Computed values

formula	symmetry	system	functional	lowest optical phonon at the zone centre (negative if imaginary) [cm⁻¹]
Sc₄CaSrO₈	F-43m	ε_biax = +2.25% in the (110) plane, all other strains zero	hybrid DFT (HSE06)	151.5